Calculated properties

Task: estimate the PET-OMat-S (machine-learned potential) result for Zn2SeTe in R3m.
Answer: B0 48 GPa

Task: estimate the MACE-MPA-0 (machine-learned potential) result for KBa2O6Br in R-3 (remark: doubtful).
Answer: B0 72 GPa

Q: What does PBEsol give for Zr4WMn5 in P4/mmm?
A: The B0 is 183 GPa.

Q: What does PET-OMat-S (machine-learned potential) give for Ba2SrFeO6 (barium strontium iron oxide) in Fm-3m?
A: The B0 is 98 GPa.

Task: estimate the PET-OMat-S (machine-learned potential) result for KTlGe2H6 in Pm.
Answer: B0 8 GPa

Q: What does PET-OMat-S (machine-learned potential) give for Ga2Sb2Te5Se in P1?
A: The B0 is 16 GPa.

Q: What does PET-OMat-S (machine-learned potential) give for Pd8Zn2Sb (palladium zinc antimonide) in C2/m?
A: The B0 is 141 GPa.

Q: What does PET-OMat-S (machine-learned potential) give for Zr2GeC MAX phase in P63/mmc?
A: The B0 is 136 GPa.